{"compound": "CaMnCl₆", "space_group": "C2", "method": "HSE", "calculated Eg [eV]": 2.0}
{"compound": "ErCoZn", "space_group": "Imma", "method": "HSE", "calculated Eg [eV]": 0.0}
{"compound": "V₃C₂N", "space_group": "Immm", "system": "(001)-plane biaxial strain: +1.5%", "method": "HISS", "calculated Eg [eV]": 0.0}
{"compound": "AgCuCdSnSeS₃", "space_group": "P1", "system": "(010)-plane biaxial strain: +3%", "method": "r²SCAN", "calculated Eg [eV]": 0.2}